Calculated properties

Q: What does optB88-vdW//rev-vdW-DF2 give for the C(CH2CH3)CH2CH2CH2CH2CH2 ring adsorbed on Ru(10-11) (remark: the same calculation in rev-vdW-DF2 missed its lab check)?
A: The formation energy (against CH4(g) and H2(g)) is 4.77 eV.

Task: estimate the hybrid DFT (HSE06) result for the N_O defect in a-In-Ga-Zn-O with a cation ratio of In:Ga:Zn = 1:4:1 (at an O site originally bonded to Ga at 1.85 Å, Ga at 1.90 Å, Ga at 2.13 Å, Zn at 2.20 Å, Fermi level at the conduction band minimum, against ½N2 and ½O2) (remark: a learned potential made the glass; not checked against measurements, and a related check on crystals missed; one site in one model; includes a lasting rearrangement of the glass).
Answer: formation energy (charge +1) 5.31 eV

Task: estimate the optB88-vdW//rev-vdW-DF2 result for Al(iPr-amd)(CH3) adsorbed on Co(0001) (iPr-amd: N,N'-diisopropylacetamidinate) (remark: the same calculation in rev-vdW-DF2 missed its lab check).
Answer: formation energy (against Al(s), CH4(g), NH3(g) and H2(g)) 4.13 eV

Q: What does rev-vdW-DF2 give for CH2CCHC(CH2)O on the Si-terminated PtSi(011) surface (axes b < a < c) (remark: this method missed its lab check)?
A: The formation energy (against CH4(g), H2O(g) and H2(g)) is 4.65 eV.

Task: estimate the r2SCAN+rVV10//rev-vdW-DF2 result for MoF adsorbed on Mo(110) with an O precoverage of 6.2 nm⁻² (1.12 nm² cell) (remark: the same calculation in rev-vdW-DF2 missed its lab check on clean surfaces).
Answer: formation energy (against Mo(s), HF(g) and H2(g)) 0.38 eV and change in adsorption energy from the clean surface (positive if weaker) 0.79 eV

Q: What does DFT (r2SCAN) give for the N_O defect in a-In-Ga-Zn-O with a cation ratio of In:Ga:Zn = 5:1:3 (at an O site originally bonded to Ga at 1.85 Å, Zn at 1.94 Å, Zn at 1.95 Å, Fermi level at the conduction band minimum, against ½N2 and ½O2) (remark: a learned potential made the glass; not checked against measurements, and a related check on crystals missed; one site in one model)?
A: The formation energy (charge +1) is 4.96 eV and the formation energy (charge -1) is 3.79 eV.

Task: estimate the rev-vdW-DF2 result for cyclo[C(C)CHCHCHCH] adsorbed on Ir(211) (remark: this method missed its lab check).
Answer: formation energy (against CH4(g) and H2(g)) 4.96 eV

Q: What does HISS give for a vacant Si site near the boundary between Si4O5N2 and a Si(001) substrate (8.9 Å into the Si from interface 2, at a site bonded to 4 Si, Fermi level at the VBM of Si, against Si) (remark: one site in one model; a nearby site is lower; a lower state of another sort isn't counted; not checked against measurements)?
A: The formation energy (charge +1) is 4.33 eV and the formation energy (charge -1) is 5.64 eV.

Task: estimate the HSE06 (relaxed in HSE06) result for interstitial F in amorphous InGaZnO4 (cooled at 3 K/ps) (at a site where it rests at charge -1 as a fluoride ion, with F bonded to Ga at 2.07 Å, In at 2.12 Å, Fermi level at the conduction band minimum, against ½F2) (remark: a learned potential made the glass; not checked against measurements; one site in one model).
Answer: formation energy (charge -1) -3.12 eV

Q: What does optB88-vdW//rev-vdW-DF2 give for adsorbed CHCHCO on Cu(111) (remark: the same calculation in rev-vdW-DF2 missed its lab check)?
A: The formation energy (against CH4(g), H2O(g) and H2(g)) is 5.15 eV.

Q: What does optB88-vdW//rev-vdW-DF2 give for adsorbed CHCHCHCO on Rh(111) (remark: the same calculation in rev-vdW-DF2 missed its lab check)?
A: The formation energy (against CH4(g), H2O(g) and H2(g)) is 4.08 eV.

Q: What does DD-PBE0 give for Cl on O's site in amorphous Ga-Zn oxide (Ga:Zn = 2:1) (at an O site originally bonded to Ga at 1.84 Å, Ga at 1.86 Å, Ga at 1.87 Å, Fermi level at the conduction band minimum, against ½Cl2 and ½O2) (remark: a learned potential made the glass; not checked against measurements; one site in one model; the ion has left its site, so it's more like an interstitial near a neutral vacancy)?
A: The formation energy (charge -1) is 2.10 eV.